{"compound": "amorphous In-Ga mixed oxide with a molar In-to-Ga ratio of 3:1", "system": "O atom (bonded to 4 In; 3.43 Å from the defect) at an O vacancy (charge +2; the missing O was bonded to 4 In; nearest metals In at 2.1 Å, In at 2.2 Å, In at 2.4 Å, In at 2.6 Å and In at 3.5 Å)", "method": "HSE06 on r²SCAN geometries", "remark": "such values missed their lab check; a learned potential made the glass; the structure isn't a minimum in HSE06", "quadrupole coupling C_Q of ¹⁷O [MHz]": -2.33}
{"compound": "clean wurtzite ZnO(10-10) surface", "system": "ligand transfer O* + CH3COCl → O-CO(CH3)* + Cl*, which hands Cl to a top Zn atom (originally bonded to 3 O), 1.34 nm² cell", "method": "HSE06-D3(BJ)//r²SCAN+rVV10", "remark": "not checked against measurements", "adsorption energy before reaction (negative if bound) [eV]": -0.91, "reaction energy (from the separated reactants to the product) [eV]": -3.03, "reaction energy (from the separated reactants to the product, at the best site found) [eV]": -3.11}
{"compound": "bixbyite In2O3", "space_group": "Ia-3", "system": "bismuth-on-indium substitution, charge +1, spin 1/2, on the In site with 6 O at a mean 2.19 Å, about C2 symmetry, nucleus: Bi with 6 O at 2.17 to 2.25 Å, part of the defect and with the most spin", "method": "r²SCAN on HSE06 geometries", "net spin on the atom (in its Voronoi cell) [electrons]": 0.178}
{"compound": "pristine Cu(111)", "system": "band of the symmetric Cu-O stretch of O bonded to three Cu and Ru (2 modes per cell) at the reacting site after the step RuO4 → RuO3* + O*, 0.9 nm² cell", "method": "GGA-PBEsol", "remark": "such values missed their lab check in r2SCAN+rVV10; the product may have lower forms", "harmonic wavenumber (intensity-weighted mean) [cm-1]": 358}
{"compound": "rutile SnO2", "system": "nickel-on-tin substitution, charge +1, spin 1/2, about C2v symmetry, nucleus: Ni with 6 O at 1.85 to 1.93 Å, part of the defect, 1.93 Å from the atom with the most spin", "method": "HSE", "remark": "transition-metal guests' couplings missed their lab check", "isotropic ⁶¹Ni hyperfine coupling a [MHz]": 14.7, "axial ⁶¹Ni hyperfine coupling b (A∥ = a + 2b) [MHz]": 1.65}
{"compound": "4H-SiC", "space_group": "P63mc", "system": "Cl on C's site next to Ti on Si's site, 4H polytype, charge -1, spin 1, on the quasi-cubic site of C and the quasi-cubic site of Si, about Cs symmetry, nucleus: Ti with 4 C at 2.05 to 2.47 Å and 1 Cl at 2.37 Å, part of the defect and with the most spin", "method": "HSE", "net spin on the atom (in its Voronoi cell) [electrons]": 1.296, "net s spin on the atom (in its PAW sphere) [electrons]": 0.010, "net p spin on the atom (in its PAW sphere) [electrons]": 0.009, "net d spin on the atom (in its PAW sphere) [electrons]": 1.167}
{"compound": "cubic intermetallic ScAl", "space_group": "Pm-3m", "system": "Na solute, rich limits set by the pure elements or spontaneous vacancies, ignoring other compounds", "method": "optB86b-vdW on r²SCAN geometries", "remark": "the same calculation in r2SCAN missed its lab check; this route is in doubt", "equilibrium activation energy of diffusion by Sc vacancies, from its most stable site (Sc-rich) [eV]": 3.38, "equilibrium activation energy of diffusion by Al vacancies, from its most stable site (Sc-rich) [eV]": 3.15, "equilibrium activation energy of diffusion by Sc vacancies, from its most stable site (Al-rich) [eV]": 1.82, "equilibrium activation energy of diffusion by Al vacancies, from its most stable site (Al-rich) [eV]": 5.40}
{"compound": "gallium nitride GaN", "system": "pair made of an arsenic-on-nitrogen substitution and a boron-on-gallium substitution, charge +1, Cs symmetry, local vibrational mode: the 4th highest of 7, mostly of atoms other than the defect's B, in a phonon gap", "method": "r²SCAN", "share of the mode's kinetic energy (on an N 1.58 Å from the defect's B, the higher in share of 2 such)": 0.45, "share of the mode's kinetic energy (on an N 1.58 Å from the defect's B, the lower in share of 2 such)": 0.27, "share of the mode's kinetic energy (on an N 1.57 Å from the defect's B)": 0.05, "share of the mode's kinetic energy (on the defect's B)": 0.04}
{"compound": "bare (10-10) surface of AlN", "system": "band of the antisymmetric C-H stretch of CH3 bonded to N (mixed with the C-H stretch of CH3 bonded to N; the 2nd highest in wavenumber of 3 such; 7 modes per cell) at the reacting site after the step Hf(NMe2)4 → Hf(NMe2)3* + NMe2*, 0.9 nm² cell", "method": "GGA-PBEsol", "remark": "the product may have lower forms", "mean length of the stretching bonds [Å]": 1.110}
{"compound": "a-As2Se3", "system": "one CH4 molecule", "method": "transition-state theory on r²SCAN+rVV10", "remark": "not checked against measurements; a learned potential made the glass; uncertain by an order of magnitude or more; a real film may be far more permeable; in some cells one of the path's saddles is unconfirmed, so the barrier may be too low, or a lower path may be missing", "log10 of the permeability in mol/(m s Pa) (dilute gas, 25 °C, median over 5 cells)": -34.0, "log10 of the permeability in mol/(m s Pa) (dilute gas, 200 °C, median over 5 cells)": -26.8, "log10 of the permeability in mol/(m s Pa) (dilute gas, 400 °C, median over 5 cells)": -23.1}
{"compound": "the reaction Hf(CH3O)(MeCp)2(CH3)* + H* → Hf(CH3O)(MeCp)2* + CH4* on Hf/N-terminated HfN(100)", "method": "RPBE//rev-vdW-DF2", "remark": "the barrier may be far too high, as the path may not begin at the reactant's lowest pose", "activation barrier from the separately adsorbed reactants [eV]": 2.53}
{"compound": "Cl-Si(100)(2×1) with one Si-Cl bond on each dimer atom", "system": "recoil ejection of Si from the surface, kick along the outward normal to the Si atom, which has 4 Si-Si bonds to the surface and lies 3.15 Å below the highest atom, 1.18 nm² cell at 0 K", "method": "PBEsol on r²SCAN geometries", "remark": "the same calculation in r2SCAN missed its lab check on differences between elements' cohesive energies", "frozen-atom removal energy (to take neutral Si far away with every atom frozen) [eV]": 8.99}
{"compound": "Hf on Si's site near the interface of monoclinic HfO2(001) on amorphous SiO2", "system": "1.6 Å into the amorphous SiO2 from interface 2, at a site bonded to 4 O", "method": "TASK", "remark": "one site in one model; one charge is only metastable; includes a wider rearrangement of the stack; its depth differs with its charge; the same calculation in HSE06 missed its lab check", "transition level above valence band of monoclinic HfO2 (+1/0) [eV]": -0.15}
{"compound": "reaction HCl* → Cl* + H* on Si-terminated NbSi2(10-12) precovered with 5.2 Cl per nm²", "system": "1.53 nm² cell", "method": "rev-vdW-DF2", "remark": "this method missed its lab check on clean surfaces' barriers", "activation barrier from the adsorbed reactant [eV]": 0.30, "reverse activation barrier from the separately adsorbed products [eV]": 1.32}
{"compound": "gaseous Ru(C11H19Si)2 (C11H19Si has SMILES CC1(C)C=C[C-]([Si](C)(C)C)C=C1)", "system": "from the crystal with space group P21/c, 8 formula units per primitive cell, hypothetical packing copied from the Fe analogue", "method": "rev-vdW-DF2", "dipole moment [D]": 1.24, "mean Ru-C bond length [Å]": 2.207}
{"compound": "amorphous In-Zn mixed oxide with a molar In-to-Zn ratio of 2:1", "system": "O atom (bonded to 3 In and 1 Zn; to 2 In and 2 Zn without the defect; 2.44 Å from the defect) at an O vacancy holding one H (charge +1; as H on metal; the missing O was bonded to 2 In and 2 Zn; nearest metals Zn at 1.8 Å, Zn at 2.0 Å, In at 2.1 Å, In at 3.0 Å and In at 3.7 Å)", "method": "r²SCAN", "remark": "not checked against measurements; a learned potential made the glass; includes a lasting rearrangement of the glass; without the cell's charged background, about 0.2 eV higher per unit of positive charge; with the core hole its sign may differ", "initial-state O 1s binding-energy shift (relative to its element's mean in the defect-free film) [eV]": 0.07, "initial-state O 1s binding-energy shift (relative to the same atom without the defect) [eV]": 0.21}